DFT results

formula; space group; case; theory; remark; result
Mn₂WF₇ (manganese tungsten fluoride); C2/m, no. 12; -; r²SCAN+U; -; formation enthalpy -2.71 eV/atom
Sc₆ZnSiO₂; Fm3̄m, no. 225; -; r2SCAN; -; V/N 16.1 Å^3/atom
Sc₅Re₂C₇ (scandium rhenium carbide); Cmmm, no. 65; -; r2SCAN; -; V/N 12.2 Å^3/atom
LiBe₂BO₄; I4̄2m, no. 121; -; r2SCAN; -; net magnetic moment μ 0.00 μ_B/atom
NdOs₂P₂ (neodymium osmium phosphide); I4/mmm, no. 139; -; r2SCAN; -; "elastic shear modulus 71 GPa; Young's modulus 178 GPa"
CdMn₂O₄ (cadmium manganese oxide); I4₁/a, no. 88; -; r²SCAN+U; -; net magnetic moment μ 1.14 μ_B/atom
Mg₃Ni₃MnO₈ (magnesium nickel manganese oxide); R3̄m, no. 166; -; r²SCAN+U; -; formation enthalpy -2.11 eV/atom
delafossite AgFeO₂; R3̄m, no. 166; -; PBE; -; net magnetic moment μ 0.00 μ_B/atom
Ba₂GdMoO₆ (barium gadolinium molybdenum oxide); C2/m, no. 12; -; r²SCAN+U; -; "maximum on-site magnetic moment 6.83 μB; saturation magnetization 0.00 T; ferromagnetic stabilization energy relative to the lowest competing magnetic order -9 meV per magnetic atom"
Ca₂ZrO₄ (calcium zirconium oxide); P2₁/c, no. 14; -; r2SCAN; -; V/N 14.1 Å^3/atom
NaCaFe₄P₄ (sodium calcium iron phosphide); Cmmm, no. 65; -; r²SCAN+rVV10; -; V/N 14.2 Å^3/atom
Li₅AlS₄ (lithium aluminum sulfide); P2₁/m, no. 11; -; r²SCANh; -; formation enthalpy -1.52 eV/atom
NpRh₂Sn intermetallic; Fm3̄m, no. 225; no spin; r2SCAN; -; V/N 18.0 Å^3/atom
CrIr intermetallic; P6₃/mmc, no. 194; -; r2SCAN; -; V/N 13.8 Å^3/atom
Co2Sc3F15; Pmm2; -; r²SCAN+U; -; net magnetic moment μ 0.00 μ_B/atom
Li₃FeSe₂I₂; Pmc2₁, no. 26; -; r²SCAN+rVV10; -; formation enthalpy -1.03 eV/atom
TcSb (technetium antimonide); Pnma, no. 62; -; r2SCAN; -; net magnetic moment μ 0.00 μ_B/atom
LuAsO₃; R3m, no. 160; -; r²SCAN+rVV10; -; V/N 16.2 Å^3/atom
Ta₄FeNiB₄ (tantalum iron nickel boride); P4/mnc, no. 128; -; r2SCAN; -; "maximum on-site magnetic moment 2.12 μB; saturation magnetization 0.00 T; magnitude of the spin polarisation P at the Fermi energy 0.0 %; ferromagnetic stabilization energy relative to the lowest competing magnetic order -54.1 meV per magnetic atom"
Ac₂BiSb (actinium bismuth antimonide); R3̄m, no. 166; -; r²SCAN+rVV10; -; net magnetic moment μ 0.00 μ_B/atom
TiNBr; Pca2₁, no. 29; -; r²SCAN+rVV10; -; "ρ_calc 3.43 g cm⁻³; energy relative to competing phases 156 meV atom⁻¹; cohesive energy 5.22 eV/atom"
ScTh2PS4; Pbam; -; r2SCAN; -; bulk modulus B 81 GPa
AlVO₄ (aluminum vanadium oxide); I4̄, no. 82; -; r2SCAN; -; "ρ_calc 1.93 g cm⁻³; energy relative to competing phases 39 meV atom⁻¹; cohesive energy 6.09 eV/atom"
KCuBr2Cl; I4/mcm; -; r²SCAN+rVV10; the magnetic order is undecided; net magnetic moment μ 0.00 μ_B/atom
LiVF₃ (lithium vanadium fluoride); R3̄m, no. 166; -; r2SCAN; -; calculated smallest direct gap 1.87 eV
Be3AlCrN5; P21; -; r2SCAN; -; V/N 8.7 Å^3/atom
CaMnF₅ (calcium manganese fluoride); C2/c, no. 15; -; PBE; -; calculated smallest direct gap 0.98 eV
KLaTcO₄ (potassium lanthanum technetium oxide); P4/nmm, no. 129; -; r2SCAN; -; formation enthalpy -2.39 eV/atom
YIr2Ga3; Cmmm; -; r2SCAN; -; net magnetic moment μ 0.00 μ_B/atom
Lu₂Hf₅O₁₃ (lutetium hafnium oxide); C2, no. 5; -; HSE06; -; formation enthalpy -3.61 eV/atom
NiCoS₄ (nickel cobalt sulfide); P2₁/c, no. 14; -; PBE; -; V/N 14.3 Å^3/atom
zinc-blende BeS; -; -; r²SCAN+rVV10; -; V/N 14.3 Å^3/atom